1T-PtS2 monolayer, free-standing, with adjacent upper-face and lower-face S vacancies at minimum separation and one Cr atom, relaxed adsorption geometry
functional: r2SCAN+rVV10
remark: this method missed its lab check
out-of-plane distance from the center plane of the sheet: 1.59 Å

isolated Sb atom on substrate-free 1H-MoSe2 single layer with a through-thickness Se divacancy, one Se atom missing from each face at the same lateral site, relaxed adsorption geometry
functional: r2SCAN+rVV10
remark: this method missed its lab check
out-of-plane distance from the center plane of the sheet: 2.15 Å

free-standing h-BN monolayer with one B vacancy and one Au adatom, at 4% biaxial tensile strain, saddle-point geometry for through-sheet diffusion
functional: r2SCAN+rVV10
out-of-plane distance from the center plane of the sheet: 0.62 Å
net Bader charge of Au: 0.79 e
Au magnetic moment (Hirshfeld): 0.00 μ_B
M_tot: 0 μ_B
shortest Au-N distance: 1.94 Å
deformation energy, E_def, of the 2D sheet: 0.88 eV

1T-HfS2 monolayer, free-standing, with adjacent upper-face and lower-face S vacancies at minimum separation and one Re atom, relaxed adsorption geometry
functional: r2SCAN+rVV10
remark: this method missed its lab check
out-of-plane distance from the center plane of the sheet: 1.41 Å

one Au atom on defect-free freestanding single-layer 1T-TiS2, relaxed adsorption geometry
functional: r2SCAN+rVV10
remark: this method missed its lab check
out-of-plane distance from the center plane of the sheet: 2.12 Å

individual Au atom on a free-standing 1H-TaS2 membrane with a single-atom Ta vacancy, saddle-point geometry for through-sheet diffusion
functional: rev-vdW-DF2
out-of-plane distance from the center plane of the sheet: 1.03 Å
net Bader charge of Au: 0.05 e
Au magnetic moment (Hirshfeld): 0.00 μ_B
M_tot: 0 μ_B
shortest Au-S distance: 2.36 Å
shortest Au-Ta distance: 2.96 Å

one Sc atom on defect-free freestanding single-layer 1T-TiS2, saddle-point geometry for through-sheet diffusion
functional: r2SCAN+rVV10
out-of-plane distance from the center plane of the sheet: 0.00 Å
net Bader charge of Sc: 1.62 e
shortest Sc-S distance: 2.47 Å
shortest Sc-Ti distance: 2.62 Å
deformation energy, E_def, of the 2D sheet: 4.56 eV

single sodium adatom on suspended monolayer WSe2 (1H polytype) without defects, saddle-point geometry for through-sheet diffusion
functional: r2SCAN+rVV10
out-of-plane distance from the center plane of the sheet: 0.27 Å
net Bader charge of Na: 0.77 e
Na magnetic moment (Hirshfeld): 0.01 μ_B
M_tot: 1 μ_B
shortest Na-W distance: 2.40 Å
shortest Na-Se distance: 2.42 Å

Mn single atom on suspended monolayer h-BN containing a four-atom vacancy cluster (B + 3 nearest neighbours), relaxed adsorption geometry
functional: r2SCAN+rVV10
remark: this method missed its lab check
out-of-plane distance from the center plane of the sheet: 0.00 Å

one Cu atom on free-standing pristine monolayer WSe2 in the 1H phase, under 2% biaxial tension, saddle-point geometry for through-sheet diffusion
functional: r2SCAN+rVV10
out-of-plane distance from the center plane of the sheet: 0.00 Å
net Bader charge of Cu: 0.09 e
Cu magnetic moment (Hirshfeld): 0.12 μ_B
M_tot: 1 μ_B
shortest Cu-W distance: 2.31 Å
shortest Cu-Se distance: 2.51 Å

one Sb atom on free-standing monolayer h-BN with a four-atom hole (one B and its three neighbours), where it lands
functional: r2SCAN+rVV10
remark: this method missed its lab check
out-of-plane distance from the center plane of the sheet: 1.82 Å

Mg adatom on porous free-standing graphene lacking one six-atom ring, the 6 dangling-bond edge atoms each capped by one F, at the global minimum of the potential energy surface
functional: r2SCAN+rVV10
remark: a lower state that displaces an atom of the sheet isn't counted
out-of-plane distance from the center plane of the sheet: 0.00 Å
net Bader charge of Mg: 1.80 e
Mg magnetic moment (Hirshfeld): 0.00 μ_B
M_tot: 0 μ_B
shortest Mg-F distance: 1.94 Å

one Ni atom on free-standing monolayer 1T-HfSe2 with two Se vacancies, one in each face and as close as they can be, where it lands
functional: r2SCAN+rVV10
remark: this method missed its lab check
out-of-plane distance from the center plane of the sheet: 0.90 Å

one Mg atom on defect-free freestanding single-layer 1T-PtSe2, saddle-point geometry for through-sheet diffusion
functional: r2SCAN+rVV10
out-of-plane distance from the center plane of the sheet: 0.01 Å
net Bader charge of Mg: 1.64 e
Mg magnetic moment (Hirshfeld): 0.00 μ_B
M_tot: 0 μ_B
shortest Mg-Pt distance: 2.36 Å
shortest Mg-Se distance: 2.43 Å

one Cu atom on free-standing monolayer h-BN with a single B vacancy, where it lands
functional: r2SCAN+rVV10
remark: this method missed its lab check
out-of-plane distance from the center plane of the sheet: 1.02 Å

isolated Sr atom on substrate-free 1H-WS2 single layer with a through-thickness S divacancy, one S atom missing from each face at the same lateral site, saddle-point geometry for through-sheet diffusion
functional: r2SCAN+rVV10
out-of-plane distance from the center plane of the sheet: 0.00 Å
net Bader charge of Sr: 1.03 e
Sr magnetic moment (Hirshfeld): 0.00 μ_B
M_tot: 0 μ_B
shortest Sr-W distance: 2.47 Å
shortest Sr-S distance: 3.04 Å

single K atom on free-standing monolayer 1H-WS2 with a V_WS6 vacancy complex (one W and its six S neighbours missing), relaxed adsorption geometry
functional: r2SCAN+rVV10
remark: this method missed its lab check
out-of-plane distance from the center plane of the sheet: 2.46 Å

one Co atom on defect-free freestanding single-layer 1T-ZrS2, relaxed adsorption geometry
functional: r2SCAN+rVV10
remark: this method missed its lab check
out-of-plane distance from the center plane of the sheet: 1.97 Å

one Pd atom on defect-free freestanding single-layer 1T-HfSe2, saddle-point geometry for through-sheet diffusion
functional: r2SCAN+rVV10
out-of-plane distance from the center plane of the sheet: 0.11 Å
net Bader charge of Pd: -0.37 e
Pd magnetic moment (Hirshfeld): 0.00 μ_B
M_tot: 0 μ_B
shortest Pd-Se distance: 2.45 Å
shortest Pd-Hf distance: 2.50 Å

single rhodium adatom on suspended monolayer MoTe2 (1H polytype) without defects, saddle-point geometry for through-sheet diffusion
functional: r2SCAN+rVV10
out-of-plane distance from the center plane of the sheet: 2.10 Å
net Bader charge of Rh: -0.40 e
Rh magnetic moment (Hirshfeld): 0.20 μ_B
M_tot: 1 μ_B
shortest Rh-Mo distance: 2.35 Å
shortest Rh-Te distance: 2.44 Å

one Ca atom on defect-free freestanding single-layer 1T-SnS2, relaxed adsorption geometry
functional: r2SCAN+rVV10
remark: this method missed its lab check
out-of-plane distance from the center plane of the sheet: 2.88 Å

free-standing h-BN monolayer with one B vacancy and one Li adatom, at 2% biaxial tensile strain, saddle-point geometry for through-sheet diffusion
functional: r2SCAN+rVV10
out-of-plane distance from the center plane of the sheet: 0.02 Å
net Bader charge of Li: 0.87 e
Li magnetic moment (Hirshfeld): 0.07 μ_B
M_tot: 2 μ_B
shortest Li-N distance: 1.77 Å
deformation energy, E_def, of the 2D sheet: 0.35 eV

one Ru atom on defect-free freestanding single-layer 1T-PtS2, at the global minimum of the potential energy surface
functional: r2SCAN+rVV10
out-of-plane distance from the center plane of the sheet: 0.50 Å
net Bader charge of Ru: 0.74 e
Ru magnetic moment (Hirshfeld): 0.00 μ_B
M_tot: 0 μ_B
shortest Ru-S distance: 2.19 Å
shortest Ru-Pt distance: 2.57 Å

Ca adatom on substrate-free graphene with a V2 (divacancy) defect, saddle-point geometry for through-sheet diffusion
functional: r2SCAN+rVV10
out-of-plane distance from the center plane of the sheet: 0.00 Å
net Bader charge of Ca: 1.35 e
Ca magnetic moment (Hirshfeld): 0.00 μ_B
M_tot: 0 μ_B
shortest Ca-C distance: 2.17 Å
deformation energy, E_def, of the 2D sheet: 4.04 eV